Calculated properties

an N vacancy near the interface of Si3N4 deposited on the polar faces of GaN (3.7 Å into amorphous Si3N4 from interface 1 (Ga face, (0001), of GaN), site bonded to 3 Si) was studied in HISS (remark: one site in one model; shallow levels aren't counted; a nearby site is lower; a lower state of another sort isn't counted; the defect moves or rebonds away from this site; includes a wider rearrangement of the stack; probably a metastable form), where its most stable defect charge state with the Fermi energy at the valence-band maximum of GaN equals 3 e.
interstitial H near the HfO2/GaN(0001) interface (2.4 Å from interface 2 toward the GaN bulk, N-polar GaN(000-1) in contact with HfO2, +1 charge state bonded to 1 N, -1 charge state bonded to 3 Ga) was studied in HISS (remark: one site in one model; shallow levels aren't counted; its depth differs with its charge), where its most stable defect charge state with the Fermi energy at the valence-band maximum of GaN equals 1 e and its q (EF at GaN CBM) equals -1 e.